Y2Au3Ga4Al (C222), Li(Ga) (site 3 of 3), 1 in 12 | DFT-PBEsol | substitution energy E_sub 0.72 eV
Ru4RhNi (P3m1), (11-20) surface, 6.7 Å film | HISS | computed bandgap energy 0.00 eV
HfNbMn2 (Fm-3m), (110) surface, 4.3 Å film | DFT-PBEsol | surface energy 2.36 J/m^2
Pt2PdNi3 (P3m1) | DFT-PBEsol | DOS within ~0.2 eV of EF 1.578 states/eV per atom | spin polarization near the Fermi level -64.60 % | Hill shear modulus 95.01 GPa | Hill-averaged Young's modulus 251.5 GPa | C11 399.5 GPa | C12 179.0 GPa
(110) Ba2Sr8Mg surface (C2/m), 12.1 Å film | PET-MAD-S 1.6 (machine-learned potential) | surface energy 0.39 J/m^2
Cd4Zn6SeS3Te6 (Cm) | hybrid DFT (HSE06) (remark: doubtful: it includes the strain energy of another functional's geometry) | enthalpy of mixing ΔH_mix from the R3m end members Cd2Zn3S2Te3 and Cd2Zn3Se2Te3 -4.840 meV per atom
(001) CoCu8 surface (I4/mmm), 7.1 Å film | DFT (r2SCAN) | DOS within ~0.2 eV of EF 0.389 states/eV per atom | spin polarization near the Fermi level -8.29 % | highest spin magnetic moment among all atomic sites 1.957 μ_B
SnGe3O8 (Pmmm) | DFT (LDA) | computed largest eigenvalue gap in the neighborhood of the Fermi level 1.243 eV | computed HOMO-LUMO energy gap ΔEHL 1.243 eV
(100) CaCo2Si2 surface (I4/mmm), 5.8 Å film | HSEsol | computed bandgap energy 0.00 eV
Li2BaCaP2 (P-3m1), (11-20) surface, 8.8 Å film | hybrid DFT (HSE06) | avg. NN distance rNN 2.663 Å | film thickness measured between the outermost atomic centers 7.008 Å | shortest interatomic distance d_min 2.450 Å
Hf3ZrN2 (C2/m), C(N) (next to 4 Hf and 2 Zr), 1 in 12 | r²SCAN+rVV10 | substitution energy E_sub 1.96 eV
(010) Ca6O5F surface (C2/m), 10.1 Å film | HISS | DOS within ~0.2 eV of EF 0.162 states/eV per atom
HfMo2Ga2, (100) film, about 10 Å thick (on the ordered crystal's own axes), with Sn for the outermost Ga | hybrid DFT (HSE06) | workfunction 4.43 eV
spinel Lu2MnSe4, S(Se), 12.5% S | BEEF-vdW | computed largest eigenvalue gap in the neighborhood of the Fermi level 0.723 eV | computed HOMO-LUMO energy gap ΔEHL 0.723 eV
La2Rh3Al (R-3m), neutral Rh(La), 24-atom cell | DFT (r2SCAN) | DOS within ~0.4 eV of EF 0.474 states/eV per atom
Ba2VS4 (P21/m) | vdW-DF2 | net magnetic moment μ 0.14 μ_B/atom